Computed values

r2SCAN+rVV10 gives ClH2O2Y (P21/m) a density ρ of 3.76 g/cm^3, a signed distance to the hull of all other phases (positive above) of -57 meV/atom and a cohesive energy (E_coh) of 5.03 eV/atom.

r2SCAN predicts that Mg2ScRuO6 (magnesium scandium ruthenium oxide) (R3) has a density ρ of 4.50 g/cm^3, a signed distance to the hull of all other phases (positive above) of 18 meV/atom and a cohesive energy (E_coh) of 5.61 eV/atom.

rev-vdW-DF2 predicts that S2SbSeSi (P-1) has a density ρ of 3.99 g/cm^3 and a signed distance to the hull of all other phases (positive above) of 93 meV/atom.

r2SCAN predicts that MnTi3N3 (manganese titanium nitride) (P4/mmm) has a density ρ of 5.61 g/cm^3, a signed distance to the hull of all other phases (positive above) of 51 meV/atom, a cohesive energy (E_coh) of 6.14 eV/atom and a total DOS at the Fermi energy of 0.50 per eV per atom.